Computed values

With DFT (r2SCAN), we obtain for CuCd2Ti6 (space group Fmmm, #69) (ε_[010] = +2.25%, uniaxial) a maximum distance from Cu to its first-shell neighbors of 3.025 angstrom.
With hybrid DFT (HSE06), we obtain for InAl4N3As2 (space group I-4m2) a formation energy of -0.67 eV atom⁻¹.
Calculations on Ca2AsPS6 (space group R3) (+1% biaxial strain in the (0001) plane, other dimensions held) with rVV10 yield a strain-induced change in total energy of 1.369 meV/atom and a mean in-plane stress σ∥ (positive = tensile) of 0.888 GPa.
With PET-OMAD-S (machine-learned potential), we obtain for Ga3InN3As (space group Cm, #8) a G_VRH of 57.17 GPa, a VRH Young's modulus of 148.7 GPa, a polycrystalline Poisson's ratio ν (Hill average) of 0.300, an empirical Vickers hardness estimate of 8.632 GPa, a polycrystalline longitudinal sound velocity of 5.659 km s⁻¹ and a speed of sound (shear waves, polycrystal) of 3.023 km s⁻¹.